DFT results

At the r2SCAN+rVV10 level, a hexagonal La(0001)/CsPbF$_{3}$(100) stack, coincidence cell 2 shows a shortest interfacial contact distance of 2.27 Å and an interface dipole of 0.352 eV.

At the DFT-r2SCAN level, Pt$_{3}$Be on an a-ZrO$_{2}$ substrate (remark: a learned potential made the glass) shows a work function of the separated electrode of 4.99 eV and an unrelaxed W$_{sep}$ of 2.05 J/m².

According to r2SCAN+rVV10, Pnma Tl2BeF4(001) on I-42d CuGaSe2(110) has a work of separation per unit area of 0.375 J/m², a shortest interfacial contact distance of 1.92 Å and an interface dipole of -1.04 eV.

At the r2SCAN+rVV10 level, a Ni$_{2}$Si(101)/Ag$_{2}$O(110) stack (remark: this method failed a lab check: work of separation) shows a work of separation per unit area of 2.72 J/m².